Simulation summary

At the r2SCAN level, TlScCr2O8 (space group P-3m1) shows a ΔEf of -2.18 eV/atom. According to r2SCAN+rVV10, CsNaAgAs (space group P21/m, monoclinic) has a ΔEf of -0.44 eV/atom. At the r2SCAN+rVV10 level, Rb3Sc3CrTe8 (space group R-3m, rhombohedral) shows a ΔEf of -1.21 eV/atom. According to r2SCAN, HfRh5In4 (space group P4/mmm) has a ΔEf of -0.64 eV/atom. At the r2SCAN level, La8Pd5Pt (space group I-4) shows a ΔEf of -0.78 eV/atom. According to r2SCAN, Y8AuIn3 (space group P63mc, hexagonal) has a ΔEf of -0.55 eV/atom. At the r2SCAN level, SrPuO2Cl (space group P21/m, monoclinic) shows a ΔEf of -3.10 eV/atom. According to r2SCAN, PrAu3Al7 (space group R-3c, rhombohedral) has a ΔEf of -0.56 eV/atom. According to r2SCAN, FeRh5Zn2 (space group I4/mmm) has a ΔEf of -0.23 eV/atom. According to r2SCAN+rVV10, C8H13NO7 (space group P-1, triclinic) has a ΔEf of -0.61 eV/atom. At the r2SCAN level, PtGa2Al6 (space group Immm) shows a ΔEf of -0.34 eV/atom. At the r2SCAN level, Sr2PdIn6 (space group P-3m1) shows a ΔEf of -0.50 eV/atom.